In experiments on unstrained AlSb (F-43m), the electronic permittivity is 10.2 (optical dielectric constant). At the PBEsol level, aluminum antimonide (AlSb) (under biaxial strain of +4.5% in the (111) plane) (remark: doubtful) shows a mean electronic relative permittivity of 13.43.
According to LDA, GaInN3Sc (space group Imm2) has a mean electronic relative permittivity of 6.952 and a long-wavelength refractive index (mean over directions) of 2.637.
As measured, CdS (P63mc) has an electronic permittivity of 5.2 (wurtzite, 298 K) and a refractive index of 2.506 (greenockite, at 589 nm, anisotropic crystal). At the PBE level, wurtzite CdS (space group P63mc) (remark: doubtful) shows a mean electronic relative permittivity of 6.124 and a long-wavelength refractive index (mean over directions) of 2.475.
According to PBE, BrCs2F (space group Fm-3m) has a mean electronic relative permittivity of 2.829, a long-wavelength refractive index (mean over directions) of 1.682 and a birefringence (extraordinary less ordinary index) of 0.000.
According to PBE, GaHgInTe4 (space group I-4) (remark: doubtful) has a mean electronic relative permittivity of 11.10 and a long-wavelength refractive index (mean over directions) of 3.331.
At the r2SCAN level, As2HgNa4 (space group R-3m) (remark: doubtful) shows a mean electronic relative permittivity of 5.844 and a long-wavelength refractive index (mean over directions) of 2.417.
In experiments on Si3N4 (amorphous), the electronic permittivity is 3.8 and the refractive index is 2 (transparent range). At the PBE+D3(BJ) level, gamma-silicon nitride (space group Fd-3m) shows a mean electronic relative permittivity of 5.242, a long-wavelength refractive index (mean over directions) of 2.289 and a birefringence (extraordinary less ordinary index) of 0.000.
According to PBEsol+D3(BJ), cubic rubidium selenide ((110) biaxial strain, ε∥ = +2.4%, ε⊥ = 0) has a mean electronic relative permittivity of 3.376 and a long-wavelength refractive index (mean over directions) of 1.837.
As measured, RbCl (Fm-3m) has an electronic permittivity of 2.19 and a refractive index of 1.4903 (rock-salt, at 656 nm). According to PBE+D3(BJ), rock-salt rubidium chloride has a mean electronic relative permittivity of 2.357, a long-wavelength refractive index (mean over directions) of 1.535 and a birefringence (extraordinary less ordinary index) of 0.000.
In the lab, ZnO (phase not stated) shows a refractive index of 2.01 (at 589 nm, hexagonal). In the lab, ZnO (wurtzite, P63mc) shows an electronic permittivity of 3.75. According to PBE, ZnO (space group P63mc) (remark: doubtful) has a mean electronic relative permittivity of 5.774 and a long-wavelength refractive index (mean over directions) of 2.403.
At the PBEsol level, zirconium germanate (ZrGeO4) (space group Cmmm) (ε = +3% along [100], all other strain components zero) (remark: doubtful) shows a mean electronic relative permittivity of 5.053 and a long-wavelength refractive index (mean over directions) of 2.248.
Experimentally, ZnS (wurtzite, P63mc) at ambient pressure has a size of the birefringence of 0.004 (single crystal, at 1400 nm). Experimentally, ZnS (zincblende, F-43m) at ambient pressure has an electronic permittivity of 5.07. Experimentally, ZnS (β, F-43m) at ambient pressure has a refractive index of 2.3 (300 K). According to PBEsol, zinc-blende ZnS (under 1.5 GPa) has a mean electronic relative permittivity of 6.057, a long-wavelength refractive index (mean over directions) of 2.461 and a birefringence (extraordinary less ordinary index) of 0.000.